With PBEsol+D3, we obtain for a chlorine dopant on an iodine site (2-fold site) in a sheet of tellurium(I) iodide (1 in 16) an electron affinity of 4.70 eV.

With mBJ, we obtain for Ge3Si3N8 in #174 a computed largest gap near E_F of 4.011 eV and a computed gap between the highest occupied and lowest unoccupied levels of 4.011 eV.

Calculations on a (010) slab of intermetallic WMo in #65 (4.5 Å film) with EAM (force field) yield an E_surf of 2.36 J/m².

With DFT-PBE, we obtain for a (110) slab of chalcopyrite copper indium disulfide (7.9 Å film) an E_surf of 0.39 J/m².

Calculations on a (110) slab of RuNiSi2 (ruthenium nickel silicide) in #123 (4.1 Å film) with DFT-r2SCAN yield a DOS near E_F (about ±0.2 eV) of 0.408 states/eV per atom.

With DFT-r2SCAN, we obtain for Zr3NbTi4Si8 (zirconium niobium titanium silicide) in #25 a DOS near E_F (about ±0.4 eV) of 0.518 states/eV per atom.

Calculations on vacancy-ordered double perovskite cesium chlorostannate with DFT-PBEsol yield a density of 3.581 g/cc, a mean distance to the closest neighbouring atom of 2.720 Å, a lattice parameter along the a axis of 10.35 Å and an average distance d_avg from Cs to the 12 nearest atoms of 3.661 Å. Experiment gives it a = 10.381 Å (cubic).

Calculations on the (001) surface of ZnP2O6 in C2/c (7.1 Å film) with PBE0@PBE yield an electron affinity of 3.97 eV.